When V₂AuS₄ [Imm2, No. 44] is calculated with WC, the density of states within about 0.2 eV of the Fermi energy is 0.699 states/eV per atom.

When the NbRh₈ (001) surface [I4/mmm, No. 139] (5.7 Å film) is calculated with GGA-PBEsol, the density of states within about 0.2 eV of the Fermi energy is 1.617 states/eV per atom.

We ran GGA-PBEsol on the Cr₄InAlC₂ (112̄0) surface [P6̄m2, No. 187] (7.2 Å film) and found that its density of states within about 0.2 eV of the Fermi energy is 0.813 states/eV per atom, its DOS spin polarization near EF is 15.28 % and its maximum spin magnetic moment on a single atom is 1.964 Bohr magnetons.

When the CaPd₂Au₄ (101) surface [I4/mmm, No. 139] (8.4 Å film) is calculated with HSE (remark: doubtful), the density of states within about 0.2 eV of the Fermi energy is 0.231 states/eV per atom.

When the SrCuPtGe₂ (100) surface [I4̄m2, No. 119] (12.9 Å film) is calculated with mTASK, the density of states within about 0.2 eV of the Fermi energy is 0.361 states/eV per atom.

We ran MS-B86bl on the (110) surface of Ca3Mg4Sc [P4/mmm] (13.4 Å film) and found that its density of states within about 0.2 eV of the Fermi energy is 0.897 states/eV per atom.

We ran MS-PBEl on the CaCuZnAl (112̄0) surface [R3m, No. 160] (8.5 Å film) and found that its density of states within about 0.2 eV of the Fermi energy is 0.472 states/eV per atom.

We ran GGA-PBEsol on the FeNi₂ (101̄0) surface [P6̄2m, No. 189] (11.7 Å film) and found that its density of states within about 0.2 eV of the Fermi energy is 0.982 states/eV per atom, its DOS spin polarization near EF is -62.88 % and its maximum spin magnetic moment on a single atom is 2.851 Bohr magnetons.